First-principles data

compound & space group & system & theory & relative volume change [%] \\
\hline
TiSnS₄ & P3m1, no. 156 & P = 2 GPa & PBE+D3(BJ) & -4.699 \\
rhombohedral SbI₃ & - & P = 4 GPa & PBE+D3(BJ) & -15.51 \\